Q: What does r²SCAN+rVV10 give for one triplet O2 molecule in amorphous hydrogenated silicon carbide (a-SiC:H) containing 42 at.% hydrogen (Si40C44H60 model) (saddle point at a single cell's diffusion bottleneck, whose center is 1.66 Å from the closest atom of the guest-free glass, closest contact d(O–H) = 1.99 Å) (remark: the glass is a bond-switching model; the search can miss sites where the gas takes an electron or reacts)?
A: The Bader charge of the molecule is -0.09 e, the share of the free molecule's spin that stays on it is 0.96, the bond length in the molecule is 1.226 Å, the largest displacement of an atom of the glass is 0.73 Å and the strain energy of the glass is 0.33 eV.